With ωB97M-V/SMD//B3LYP-D4, we obtain for the first intermediate in the aqueous cleavage of the B-N bond of B(NH2)2-NHB(NH2)2 (a cluster model of boron nitride) by HF with H3O⁺ (3 further explicit waters, etchant at 1 mol/L, its parts already together, associative path; at this point: adduct) a B–N(leaving group) Wiberg bond index of 0.82, an intrinsic atomic orbital partial charge on the central boron atom of 0.86 e, an IAO partial charge of the leaving nitrogen atom of -0.86 e and a new-bond B–F Wiberg index of 0.69.